CdO2Zn (010) surface in Pmn21, film 18.3 angstroms in thickness by DFT (LDA) -> work function φ 5.84 eV
Ag3Al in I4/mmm, (100) surface, 8.0 Å film by WC (remark: doubtful: it includes the strain energy of another functional's geometry) -> E_surf 1.22 J/m^2